crystal	symmetry	functional	remark	transverse sound velocity vt of the polycrystalline aggregate [km s⁻¹]	θD from the mean sound velocity [K]
MgCd2Zn2O5	P1	PBEsol	doubtful: it relaxed to a cell whose proportions differ from the given one's by over 8%	2.266	320.9